Simulation summary

a-TiO2 (4.1 OH/nm²), reaction O-H* + MoO2Cl2 → O-MoO2Cl* + HCl at a full inhibitor layer of butylphosphonic acid (bound by BuPO3H2 + OH* → PC4H10O3* + H2O; 3.4 per nm²), less one molecule per cell,, 10 Pa gas pressure, 1.46 nm² cell by transition-state theory on ωB97M-V//r2SCAN+rVV10 (remark: not checked against measurements; a lower path may exist; an unconfirmed saddle; one patch of a glass that a learned potential made; the reference layer relaxed to a lower form; with estimated vibrations) → Ea(from adsorbed state, 400 °C) in the Arrhenius rate law 1.43 eV, log10 of the first-order rate constant for reaction of the adsorbed species, in s⁻¹, at 400 °C 2.6, log10 γ (γ = reaction probability per collision) at 400 °C -10.5
the gas-phase dissociation SiHBr2 → SiBr2 + H by PBE0-D3(BJ)//ωB97X-D3(BJ) (remark: not checked against measurements) → bond dissociation energy D_0 2.08 eV
free-standing HfO2 slab (parent phase: monoclinic P21/c, orientation: (-101), cation layers: 8), 35 Å² surface cell, 4 H2O added to each of the top and bottom faces by PBEsol on r2SCAN+rVV10 geometries (remark: the same calculation in r2SCAN+rVV10 missed its lab check) → surface energy σ (mean of both faces, relative to the crystal and free H2O at 0 K) -0.67 J m⁻², E_ads per H2O on the clean slab (negative if exothermic) -1.174 eV
the Σ75 (7-51)[11-2] symmetric tilt grain boundary in fcc Rh by DFT (r2SCAN) (remark: this method missed its lab check) → grain boundary formation energy 1.392 J m⁻², interfacial excess volume per unit area 0.27 angstrom
regular Hf-O bond near the interface of monoclinic HfO2(001) on amorphous SiO2, 0.3 Å into the monoclinic HfO2 from interface 1, total charge 0, reaction: Hf-O + NH3 → Hf-NH2 + H-O by RPBE (remark: one path at one site in one model; not checked against measurements) → formation energy of the initial state from the neutral site and gas-phase NH3 -0.05 eV, relative energy of the transition state (zero: separated neutral site and NH3 gas molecule) 2.01 eV, final-state energy, EFS, with the bare neutral site and NH3 in the gas phase as the energy zero 1.29 eV
an isolated pair of neutral Ne and As atoms, lowest electronic state found, relative to the separate atoms by scalar-relativistic Hartree-Fock (remark: not checked against measurements) → energy relative to the separated atoms at R = 1 Å 52.45 eV, energy relative to the separated atoms at R = 1.1 Å 32.85 eV, energy relative to the separated atoms at R = 1.2 Å 21.32 eV, energy relative to the separated atoms at R = 1.3 Å 14.41 eV, energy relative to the separated atoms at R = 1.4 Å 10.17 eV, energy relative to the separated atoms at R = 1.5 Å 7.512 eV
amorphous In-Ga-Zn-O (In:Ga:Zn = 1:2:1), Ga atom (bonded to 5 O at 1.84 to 2.32 Å), quenched, defect-free, sample ID 3 by HSE06 on r2SCAN geometries (remark: such values missed their lab check; a learned potential made the glass) → ⁷¹Ga quadrupole coupling C_Q (eQV_zz/h) -16.2 MHz
clean AlN(10-10) surface, etch step *AlBr + HBr(g) → *AlBr-Br + H (on 1 N) (HBr splitting its H-Br bond; once the site has reacted with 1 HBr), A_cell = 0.93 nm² by r2SCAN+rVV10 (remark: not checked against measurements) → pre-reaction adsorption energy (negative = favorable) -0.93 eV
amorphous In-Ga-Zn-O (In:Ga:Zn = 2:2:1), Ga atom (bonded to 4 O; 3.69 Å from the defect) at interstitial H (charge -1; as H on metal; nearest metals Zn at 1.8 Å, In at 1.8 Å, Ga at 2.5 Å, Ga at 3.1 Å and In at 3.2 Å) by HSE06 on r2SCAN geometries (remark: such values missed their lab check; a learned potential made the glass; usually not the lowest form at this charge) → ⁷¹Ga quadrupole coupling C_Q (eQV_zz/h) -7.8 MHz
InAs (F-43m) with Ge on 6.25% of the As sites (1.1×10²¹ cm⁻³), periodic array of neutral dopants, at the undoped r2SCAN+rVV10 lattice, no spin-orbit coupling by HSE06 on r2SCAN geometries (remark: not checked against measurements) → Fermi level position below the VBM in a rigid-band model of the undoped host with the same number of holes 0.295 eV, D(EF) for rigid bands of the pure host at matched hole density 6e+21 per eV per cm³
amorphous In-Ga-Zn-O (In:Ga:Zn = 2:1:1), In atom (with a share of the trapped electrons; neighbours O at 2.11, 2.17, 2.28, 2.40 and 2.44 Å; nearest metal Zn at 2.81 Å; 2.78 Å from the defect) at interstitial H (charge -1; as a hydroxyl; nearest metals Ga at 2.3 Å, Zn at 2.5 Å, In at 2.7 Å, In at 2.8 Å and Zn at 2.8 Å) by HSE06 on r2SCAN geometries (remark: such values missed their lab check, which had only other elements; a learned potential made the glass; it may ionize in a larger cell; metals trap two of the electrons, and in HSE06 such forms are almost never as stable as charge +1; includes a lasting rearrangement of the glass) → indium-115 quadrupolar coupling C_Q -273 MHz, asymmetry ηQ of the quadrupole coupling tensor 0.49
lone Bi atom on a substrate-free pristine InSe single layer by RPBE on r2SCAN+rVV10 geometries (remark: not checked against measurements; assumes that the spin changes freely) → out-of-plane migration barrier through the layer from the landing site 1.92 eV
Si(100)(2×1) with two F atoms per dimer (one on each Si), etch step (*Si)2(*SiF)SnF + HF(g) → (*Si)2SnF2 + *SiHF (HF breaking the Sn-Si dimer bond; Sn in place of the reacting Si atom), A_cell = 1.18 nm² by HSE06-D3(BJ)//r2SCAN+rVV10 (remark: not checked against measurements) → pre-reaction adsorption energy (negative = favorable) -0.27 eV, product energy relative to the separated reactants -0.39 eV
amorphous SiO2 with 4.1 OH per nm², reaction O-H* + SiH3(NiPr2) → O-SiH2(NiPr2)* + H2 (SiH3(NiPr2) = (diisopropylamino)silane), 1.45 nm² cell by ωB97M-V//r2SCAN+rVV10 (remark: r2SCAN+rVV10 missed its lab check on barriers; one patch of a glass that a learned potential made; the slab has a lower form) → apparent activation energy relative to the separated reactants 0.58 eV
gas-phase reaction Co(MeCp)(chd) + H2 → CoH(chd) + MeCpH, chd: 1,3-cyclohexadiene by r2SCAN-D4//PBE0-D3(BJ) (remark: not checked against measurements; the saddle lies below the separated products; the products need a change of spin; oxidative addition wasn't searched) → enthalpy of activation at 298 K (one step, relative to separated reactants) 182.6 kJ mol⁻¹
amorphous In-Ga-Zn oxide (In:Ga:Zn = 3:1:2), In atom (bonded to 6 O; 3.87 Å from the defect) at interstitial H (charge -1; as a hydroxyl; nearest metals Ga at 2.4 Å, In at 2.6 Å, Zn at 2.7 Å, In at 2.7 Å and In at 2.9 Å) by DFT (r2SCAN) (remark: such values missed their lab check, which had only other elements; a learned potential made the glass; metals trap two of the electrons, and in HSE06 such forms are almost never as stable as charge +1; includes a lasting rearrangement of the glass) → indium-115 quadrupolar coupling C_Q -196 MHz, asymmetry ηQ of the quadrupole coupling tensor 0.53
niobium carbide [Fm-3m, no. 225], Cu_C by RPBE on r2SCAN geometries (remark: not checked against measurements; the ideal crystal is unstable in this method) → solution energy of Cu relative to bulk Cu and diamond 2.47 eV
amorphous In-Zn oxide (In:Zn = 1:1), H atom (neighbours Zn at 1.69 Å (which has 3 O), In at 1.98 Å (5 O); nearest O at 2.82 and 2.91 Å) at an O vacancy holding one H (charge +1; as H on metal; the missing O was bonded to 3 In and 1 Zn; nearest metals Zn at 1.9 Å, In at 2.2 Å, In at 2.6 Å, In at 2.7 Å and Zn at 2.7 Å) by HSE06 on r2SCAN geometries (remark: such values missed their lab check, which had only other elements; a learned potential made the glass) → ²H QCC (C_Q) 0.046 MHz, asymmetry ηQ of the quadrupole coupling tensor 0.58
reaction Ir(EtCp)(chd)* → Ir(chd)* + (EtCp)* on Ir(111), chd: 1,3-cyclohexadiene by RPBE//rev-vdW-DF2 (remark: DFT didn't follow the whole path; the saddle is mainly another motion than the bond's breaking; the reactant is unbound in this method, so this means little) → transition-state energy relative to the adsorbed reactant 1.06 eV
HfO2/In-terminated InAs(001), O atom (bonded to 3 Hf at 2.13 to 2.40 Å and 1 In at 2.19 Å; 1.6 Å into the amorphous HfO2 from the interface) in a stack by HSE06 ΔSCF (remark: atoms' shifts narrowly missed their lab check; one small model of the interface) → O 1s binding energy shift relative to the average inside the amorphous HfO2 0.12 eV
a regular Zn-O bond near the interface of amorphous SiO2 on amorphous InGaZnO4 (model 2), 0.1 Å into the amorphous SiO2 from interface 1, total charge 0, reaction: Zn-O + H2O → Zn-OH + H-O by r2SCAN+rVV10 (remark: one path at one site in one model; the start is hardly a minimum; not checked against measurements) → forward reaction barrier 0.04 eV, reaction energy -0.63 eV
Sc-doped monoclinic Hf0.5Zr0.5O2 (P21/c) with Sc on 6.25% of cation sites and charge-compensating vacancies on 1.56% of O sites, εxx = εyy = -2% referred to the polar phase's (001) plane, this phase's own lowest-energy orientation, one SQS realization, Hf15Zr15Sc2O63 by DFT (LDA) (remark: not checked against measurements) → short lattice constant of the pseudocubic cell 4.896 angstrom, second-longest pseudocubic lattice parameter 5.083 angstrom, long-axis lattice parameter of the pseudocubic cell 5.312 angstrom
the aqueous cleavage of the Zr-N bond of Zr(OH)3-NH2 (a cluster model of the oxidised surface of a nitride of Zr) by F⁻, 3 further explicit waters, etchant at 1 mol/L, a path on which the metal first binds the new group by PBE0-D3(BJ)/SMD//B3LYP-D4 (remark: this method missed its lab check; the change with temperature is unreliable; the metal has fewer neighbors than in many solids, so may react far more easily than its film; the metal may hold too few waters; ωB97M-V's barriers on metals are below measured ones) → lg(k/s⁻¹) per bond from Eyring theory at 80 °C and c(etchant) = 1 mol/L 7.5
silicon–hydrogen bond cleavage by the OH⁻ ion in water for silicon modeled as a SiH2(SiH3)-H cluster, 3 extra explicit H2O, [etchant] = 1 M, associative pathway by ωB97M-V/SMD//B3LYP-D4 (remark: this method missed its lab check) → free energy of activation ΔG_act (25 °C, max. rise from reactants or any prior minimum) 64.9 kJ mol⁻¹, lg(k/s⁻¹) per bond from Eyring theory at 25 °C and c(etchant) = 1 mol/L 1.4, dilute-limit log k at 25 °C (k = second-order Eyring rate constant per bond in M⁻¹ s⁻¹) 1.4
neutral Co atom interacting with a neutral Nb atom in vacuum, lowest-lying state found, unrestricted orbitals by scalar-relativistic r2SCAN → net number of unpaired spins at a separation of 0.25 Å 0.00, net number of unpaired spins at a separation of 0.3 Å 0.00, net number of unpaired spins at a separation of 0.35 Å 0.00, net number of unpaired spins at a separation of 0.4 Å 0.00, net number of unpaired spins at a separation of 0.45 Å 0.00, net number of unpaired spins at a separation of 0.5 Å 0.00
atomic chlorine (one atom) on a free-standing pristine two-layer sheet of hexagonal SiO2, at the TS for diffusion through the layer by HSE06-D3(BJ) on r2SCAN+rVV10 geometries → total magnetic moment μ_tot (spin contribution) 1 Bohr magnetons, computed occupied–unoccupied gap at the Brillouin-zone centre (84-atom periodic sheet) 2.48 eV
melt-quenched amorphous InGaZnO4 (quench rate 270 K/ps), O atom (of a hydroxyl; neighbours In at 2.14 Å (which has 6 O), In at 2.45 Å (6 O); H at 0.970 Å; 0.97 Å from the defect) at interstitial H (charge -1; as a hydroxyl; nearest metals Zn at 2.5 Å, In at 2.7 Å, Ga at 2.9 Å, In at 3.0 Å and In at 3.0 Å) by HSE06 ΔSCF on r2SCAN geometries (remark: a learned potential made the glass; it may ionize in a larger cell; metals trap two of the electrons, and in HSE06 such forms are almost never as stable as charge +1; without the cell's charged background, about 0.2 eV higher per unit of positive charge) → oxygen 1s core-level binding energy minus its mean value in the film without defects 0.44 eV
germanium on the gallium site with added hydrogen near the interface of a-HfO2 on a-InGa3Zn2O8, depth in a-InGa3Zn2O8 = 3.3 Å, relative to interface 1 by hybrid DFT (HSE06) (remark: one site in one model) → spin-only total magnetic moment of the supercell, charge state +2 0.00 Bohr magnetons
bare Ta(110) surface relative to amorphous SiO2 with 4.1 OH nm⁻², initial uptake of MoOCl4 with no inhibitor, precursor pressure at the surface 10 Pa by transition-state theory on r2SCAN+rVV10 (no better than guessing on published processes) (remark: this method missed its lab check on sticking probabilities; first steps on ideal surfaces, not a film's selectivity; one patch of a glass that a learned potential made; the slab has a lower form; this approach missed its lab check on selectivity; uptake on Ta(110) may be too high) → log10 of the uptake rate ratio of Ta(110) to SiO2 at 250 °C 1.2, log10 of the uptake rate ratio of Ta(110) to SiO2 at 400 °C 1.8, log10 of the uptake rate ratio of Ta(110) to SiO2 at 550 °C 2.3
Si2Cl6* → SiCl2SiCl3* + Cl* on the Si-terminated tetragonal MoSi2(112) surface by optB88-vdW//rev-vdW-DF2 (remark: not checked against measurements) → ΔE of reaction with adsorbates at infinite separation -1.53 eV
lanthanum- and cerium-doped Pca2_1 HfO2 with the two dopants on 12.5% and 6.25% of the cation sites respectively and 3.12% of the O sites vacant for charge compensation, zero external stress, one Hf26La4Ce2O62 SQS supercell, one domain, index 1 for the long axis and 3 for the polar axis, pointing along P relative to fluorite by DFT-PBEsol (remark: not checked against measurements; the polar phase is strongly distorted) → d33 -1.1 pm/V, d31 -0.9 pm/V, d32 -1.2 pm/V, d15 2.8 pm/V, d24 7.6 pm/V, thin-film piezoelectric coefficient d33,f along c, substrate-clamped -1.82 pm/V
amorphous In-Ga-Zn-O (In:Ga:Zn = 4:1:1), O atom (bonded to 1 In, 1 Ga and 2 Zn; 2.91 Å from the defect) at interstitial H (charge -1; as H on metal; nearest metals In at 1.8 Å, In at 1.9 Å, Zn at 3.1 Å, In at 3.3 Å and Ga at 3.3 Å) by HSE06 on r2SCAN geometries (remark: such values missed their lab check; a learned potential made the glass; usually not the lowest form at this charge) → nuclear quadrupole coupling constant C_Q of ¹⁷O 2.83 MHz